Calculations on [Sn(SO$_{4}$)$_{2}$]2- in aqueous media (distorted pyramidal, with the ion at the apex, singlet, ligand bound by 4 sulfuryl O; ligand, in any protonation state: sulfate) with ωB97M-V/SMD//B3LYP-D4 with no outer waters yield a Sn partial atomic charge (IAO) of 1.15 e and an IAO ligand charge q(SO$_{4}$), mean per ligand of -1.57 e.